Computed values

Within r²SCAN molecular dynamics, the recoil ejection of Ga from the surface of uncovered GaP(110) substrate (7.103 eV primary knock-on atom Ga, 0.60 Å deeper than the outermost atom, 3 Ga–P bonds to the slab, directed along the normal toward vacuum, 1.25 nm² cell, 0 K, one simulation) is found to have a Ga rise (t = 109.97 fs) of 3.52 angstrom, a Ga rise (t = 134.38 fs) of 4.05 angstrom and a Ga rise (t = 159.42 fs) of 4.51 angstrom.